[PET-OMat-S (machine-learned potential)] monoclinic Ge₂Sb₄STe₇ (space group Pm), nanosheet, 1 layer (remark: doubtful: it includes the strain energy of another functional's geometry): enthalpy of formation = -0.09 eV/atom
[r2SCAN meta-GGA] orthorhombic PdRbCsS₂ (space group Imm2), neutral interstitial Li, 35-atom cell, from the pure elements: E_form = 0.54 eV